We ran ωB97M-V//ωB97X-D3(BJ) on gaseous NiF(dmamp)⁻ (anion of: (1-dimethylamino-2-methyl-2-propoxo)fluoronickel) and found that its ground-state spin multiplicity is 2.